DFT results

| Crystal | Space group | Case | Theory | Remark | Huang Rhys factor (charge -1, from the geometry of charge -2) | Effective phonon energy (charge -1, along the -1/-2 configuration coordinate) [meV] | Huang Rhys factor (charge -2, from the geometry of charge -1) | Effective phonon energy (charge -2, along the -1/-2 configuration coordinate) [meV] |
|---|---|---|---|---|---|---|---|---|
| α-quartz SiO2 | P3221 | O interstitial complexed with a Zr dopant on a Si site, total magnetization (μB): 1 for q = -1, 0 for q = -2, metastable minimum for q = -2 | HISS | one vibration describes it poorly; such values missed their lab check | 49 | 44 | 41 | 56 |